Calculated properties

RPBE//r²SCAN+rVV10 gives the reaction O-SnCl* + Sb(SiMe3)3 → O-Sn(Sb(SiMe3)2)* + SiMe3Cl (ligand swap with a co-reactant; following O-H* + SnCl2 → O-SnCl* + HCl; the grafted Sn is bonded to one O and one OH of the surface) on α-cristobalite SiO₂(101) with single silanols (one OH per surface Si) at 4.9 per nm² (1.63 nm² cell) (remark: not checked against measurements) an adsorption energy of the reactant before it reacts (negative values mean binding) of 0.02 eV, a reaction energy from separated reactants to separated products of 0.14 eV, a reaction energy from separated reactants to adsorbed products, before desorption of 0.63 eV and a desorption energy E_des (gaseous product) of -0.49 eV.